We ran r2SCAN on N_Si in the vicinity of the Si3N4/Si(001) interface (at a depth of 9.0 Å in the Si from interface 2) (remark: one site in one model; the same calculation in HSE06 missed its lab check) and found that its transition level above valence band of Si (0/-1) is 0.63 eV.
We ran RPBE on r2SCAN+rVV10 geometries on the Pt(111)/wz-AlN(0001)/Pt(111) heterostructure under short-circuit conditions (8 cation planes thick, fcc Pt strained to fit the film, single domain, with 1/3 O added for each outermost cation at its top interface) (remark: not checked against measurements; an electrode reconstructed; an interface reacted; such voltages were far off in lab checks, mostly with the wrong sign) and found that its built-in voltage (top electron barrier minus bottom, at zero displacement field) is -0.68 V.
When the Hf_Al–V_Al center in theta-Al2O3 (charge +1, spin 3/2, on the Al site with 4 O at a mean 1.77 Å and the Al site with 4 O at a mean 1.77 Å, about Cs symmetry, nucleus: O with 1 Al at 1.81 Å and 1 Hf at 1.98 Å, 2.92 Å from the atom with the most spin) is calculated with r2SCAN on HSE06 geometries (remark: the ground state is unsure; in a test radical the isotropic part was over 25% off the all-electron value), the isotropic ¹⁷O hyperfine coupling a is -34.0 MHz and the axial ¹⁷O hyperfine coupling b (A∥ = a + 2b) is -34.2 MHz.
We ran HSE06 on Cl on O's site next to interstitial H in monoclinic ZrO2 (space group P21/c) (charge -1, spin 1/2, on the O site with 3 Zr at a mean 2.09 Å, about C1 symmetry, nucleus: Cl with 1 H at 2.42 Å, 4 Zr at 2.44 to 2.85 Å and 3 O at 2.55 to 2.77 Å, part of the defect, 2.47 Å from the atom with the most spin) and found that its quadrupole coupling eQVzz/h of ³⁵Cl is 11.8 MHz, its field-gradient asymmetry η is 0.39, its net spin on the atom (in its Voronoi cell) is 0.021 electrons, its net s spin on the atom (in its PAW sphere) is -0.001 electrons, its net p spin on the atom (in its PAW sphere) is -0.004 electrons and its net d spin on the atom (in its PAW sphere) is 0.006 electrons.
When the ligand swap between CpMo(CO)2(C3H5) and TiCl4 in the gas phase, forming CpMo(CO)2Cl + Ti(CH2CHCH2)Cl3 is calculated with PBE0-D3(BJ)//ωB97X-D3(BJ) (remark: not checked against measurements), the reaction enthalpy at 298 K is 149.1 kJ/mol.
We ran harmonic transition-state theory on optB88-vdW//rev-vdW-DF2 on SiH2I2* dissociation to SiHI2* + H* on the (111) face of Si-terminated NiSi2 carrying 5.2 CH2CHCH2 per nm² (simulation cell of 1.15 nm² in the surface plane) (remark: the same calculation in rev-vdW-DF2 missed its lab check on clean surfaces' barriers; the surface itself rearranges; the layer rearranges into a higher form than its reference, and a lower one may exist; the layer has a lower arrangement that the search missed; the search may have missed a lower arrangement of the layer; the barrier may be too low, as DFT didn't follow the whole path) and found that its log10 of the backward rate constant in s⁻¹ (300 °C, per site at unit coverages) is 4.4.
When an O atom (bonded to 2 In, 1 Ga and 1 Zn; 2.54 Å from the defect) at an O vacancy with one H 3.7 Å away (charge -1; as H on metal; the missing O was bonded to 1 In, 1 Ga and 2 Zn; the metals nearest to the vacant site are Zn at 1.6 Å, In at 2.0 Å, In at 2.2 Å, Zn at 2.3 Å and Ga at 3.0 Å) in amorphous In-Ga-Zn oxide (In:Ga:Zn = 4:2:3) is calculated with LAK on r2SCAN geometries (remark: such values missed their lab check; a learned potential made the glass; it may ionize in a larger cell; metals trap two of the electrons, and in HSE06 such forms are almost never as stable as charge +1), the quadrupole coupling C_Q of ¹⁷O is 2.37 MHz.
We ran ωB97M-V//ωB97X-D3(BJ) (ωB97X-V for some structures) on the gas-phase reaction MoOCl4 + Si(OCH3)(OSiH3)3 → Mo(OSi(OSiH3)3)(CH3O)Cl4 (second reactant: a molecular model of a methoxy group; surface modeled: silica) and found that its Eckart tunneling factor at the highest transition state (100 °C) is 1, its Eckart tunneling factor at the highest transition state (200 °C) is 1, its Eckart tunneling factor at the highest transition state (300 °C) is 1 and its Eckart tunneling factor at the highest transition state (400 °C) is 1.
We ran r2SCAN+rVV10 on acetic acid adsorbed on Pt(111), with a quarter layer of O in fcc hollows (2×2) (coverage 0.94 × 10¹⁴ cm⁻², molecular state) (remark: at best metastable, as a reacted form is lower in r2SCAN+rVV10) and found that its shortest bond from adsorbate O to surface Pt is 2.19 Å, its shortest hydrogen bond (O-H···O, from the adsorbate's H to the acceptor) is 1.64 Å, its largest change in C-O bond length on adsorption is -0.052 Å, its largest change in O-H bond length on adsorption is 0.029 Å and its largest change in C-C bond length on adsorption is -0.004 Å.
We ran r2SCAN on an O atom (bonded to 1 Ga and 3 Zn; 2.98 Å from the defect) at interstitial H (charge +1; as a hydroxyl; nearest metals Ga at 2.4 Å, Zn at 2.5 Å, Ga at 2.8 Å, Zn at 2.9 Å and Ga at 3.1 Å) in amorphous phase of In-Ga-Zn-O with 3:2:1 cation stoichiometry (remark: such values missed their lab check; a learned potential made the glass) and found that its quadrupole coupling C_Q of ¹⁷O is -2.08 MHz and its field-gradient asymmetry η is 0.47.
We ran r2SCAN+rVV10 on the band of the wag of H bonded to Mo and Si (one mode per cell) at the reacting site before the step SiH2* → SiH* + H* (earlier: SiH4 dissociates at its bond to H, then the fragment gives H to the face) on clean Mo(110) (lateral cell size 1.1 nm²) (remark: such values missed their lab check in r2SCAN+rVV10) and found that its harmonic wavenumber is 302 cm-1 and its harmonic wavenumber with D in place of H is 226 cm-1.
We ran r2SCAN with a full core hole on an O atom (of a hydroxyl; neighbours Zn at 2.04 Å (which has 4 O), In at 2.16 Å (6 O), Zn at 2.20 Å (5 O); H at 0.974 Å; 0.97 Å from the defect) at interstitial H (charge +1; as a hydroxyl; nearest metals Zn at 2.4 Å, Zn at 2.5 Å, Zn at 2.5 Å, In at 2.6 Å and Zn at 2.6 Å) in amorphous In-Zn-O with In:Zn = 1:2 (remark: such values missed their lab check; a learned potential made the glass) and found that its shift of the onset of the O K-edge absorption (relative to the same atom without the defect) is 2.04 eV and its shift of the centroid of the O K-edge absorption (relative to the same atom without the defect) is 0.94 eV.
When a Hf atom (bonded to 6 O at 2.05 to 2.27 Å and 1 F at 2.12 Å; bonded to the added F; 1.5 Å into the amorphous HfO2 from the interface) at an O vacancy with added F (charge +1; 0.1 Å into the amorphous Al2O3 from the interface) in a stack of all-amorphous HfO2-on-Al2O3 stack is calculated with PBEsol ΔSCF on HSE06 geometries (remark: atoms' shifts narrowly missed their lab check; one small model of the interface; includes a wider rearrangement of the stack; atoms move off their sites; the frozen core made Hf's shifts 21% too large in test molecules), the core-level Hf 4f binding-energy shift (relative to the mean line inside the amorphous HfO2 without the defect) is 0.49 eV, the initial-state part of the Hf 4f shift (relative to the mean line inside the amorphous HfO2 without the defect) is 0.39 eV and the final-state (screening) part of the Hf 4f shift (relative to the mean line inside the amorphous HfO2 without the defect) is 0.10 eV.
When an O atom (bonded to 2 In and 1 Ga; 3.51 Å from the defect) at an O vacancy (charge +2; the missing O was bonded to 3 In; nearest metals In at 1.8 Å, In at 2.1 Å, In at 2.5 Å, In at 3.3 Å and Ga at 3.3 Å) in amorphous In-Ga oxide (In:Ga = 2:1) is calculated with HSE06 on r2SCAN geometries (remark: such values missed their lab check; a learned potential made the glass; includes a lasting rearrangement of the glass), the quadrupole coupling C_Q of ¹⁷O is 4.31 MHz.
We ran RPBE//r2SCAN+rVV10 on the etch step CH2F2(g) → CH2F (on 1 O) + F (on 2 Ga), with the surface's O-Ga formed (CH2F2 breaking its C-F bond) on pristine (010) facet of β-phase Ga2O3 (periodic slab with a lateral area of 1.37 nm²) (remark: not checked against measurements; the surface is metastable, as it has a lower form) and found that its activation barrier (from the adsorbed state) is 1.17 eV, its transition-state energy (relative to the separated reactants) is 1.18 eV and its reverse barrier is 2.58 eV.
We ran HSE06 + transition-state theory with r2SCAN prefactors on an O vacancy in amorphous In-Ga oxide (In:Ga = 3:1) (180-atom sample no. 6) (remark: a learned potential made the glass; not checked against measurements; corrected for the glass's own relaxation) and found that its log10 of the defect's diffusivity in cm²/s (charge +2, at 100 °C) is -17.6.
We ran harmonic transition-state theory on RPBE//rev-vdW-DF2 on the dissociation of adsorbed IrF6 into adsorbed IrF5 and F on CH3-precovered Al/Ir-terminated IrAl(110) (6.8 CH3/nm²) (simulation cell of 1.02 nm² in the surface plane) (remark: the saddle has no imaginary mode on a rigid slab; any barrier to entering the layer is left out; may be too fast, as any rise to the separated fragments isn't counted) and found that its log10 of the reaction probability per collision from the gas (300 °C, if the layer doesn't block it) is 0.0.
When ZB AlN containing 4.17% antimony (cation basis) (fully relaxed, single Al46Sb2N48 SQS) is calculated with LDA (remark: not checked against measurements), the lattice constant a is 4.372 Å.
We ran harmonic transition-state theory on rev-vdW-DF2 on Al(CH3)F2(ads) → Al(CH3)F(ads) + F(ads) on RuAl(110) with mixed Al/Ru termination (remark: this method missed its lab check on barriers) and found that its log10 of the forward rate constant in s⁻¹ (200 °C) is 8.0, its log10 of the forward rate constant in s⁻¹ (300 °C) is 8.9, its log10 of the forward rate constant in s⁻¹ (400 °C) is 9.6, its log10 of the backward rate constant in s⁻¹ (300 °C, per site at unit coverages) is 12.9 and its log10 of the reaction probability per collision from the gas (300 °C) is 0.0.
We ran r2SCAN-D4//ωB97X-D3(BJ) on the gas-phase ion-pair formation e⁻ + BMe2(dmae) → BMe(dmae)⁺ + CH3⁻ + e⁻ (dmae: 2-dimethylaminoethoxo) (remark: not checked against measurements) and found that its thermochemical threshold energy at 0 K is 7.74 eV.
When the reaction PH3(g) + Cl* → PH2* + HCl(g) (exchange with a surface group; the molecule's H atom bonds to the surface group's Cl atom, and the rest of the molecule stays on the surface) at a surface Al atom on otherwise bare AlSb(110) (neighbouring Sb site occupied by H, cell area 1.61 nm²) is calculated with ωB97M-V//r2SCAN+rVV10 (remark: not checked against measurements; no saddle was found), the activation barrier (from the adsorbed state) is 2.28 eV.
We ran r2SCAN ΔSCF on HSE06 geometries on an N atom (bonded to 1 H at 1.02 Å and 3 Si at 1.87 to 1.94 Å; bonded to the added H; 1.0 Å into the 4H-SiC from the interface at the C face (000-1) of 4H-SiC) at interstitial H (charge +1; at the interface at the C face (000-1) of 4H-SiC) in a stack of nitrided SiO2 on the (0001) and (000-1) faces of 4H-SiC (remark: atoms' shifts narrowly missed their lab check; one small model of the interface) and found that its core-level N 1s binding energy (from the valence band maximum of 4H-SiC, calibrated to one measured line) is 399.12 eV.
We ran optB88-vdW//rev-vdW-DF2 on CH3O on the (100) surface of iridium (remark: the same calculation in rev-vdW-DF2 missed its lab check) and found that its formation energy (against CH4(g), H2O(g) and H2(g)) is 0.51 eV.
We ran r2SCAN ΔSCF on r2SCAN+rVV10 geometries on a surface Ti atom (bonded to 5 O, and to O of the adsorbate; 0.7 Å below the adsorbate-free surface's top heavy atom) beside intact adsorbed acetic acid on bare TiO2 anatase (101) surface (surface coverage 0.86 nm⁻²) (remark: less sure for a transition metal in a compound) and found that its core-level Ti 2p3/2 binding-energy shift (relative to the substrate's own line) is 0.15 eV, its initial-state part of the Ti 2p3/2 shift (relative to the substrate's own line) is -0.03 eV and its final-state (screening) part of the Ti 2p3/2 shift (relative to the substrate's own line) is 0.18 eV.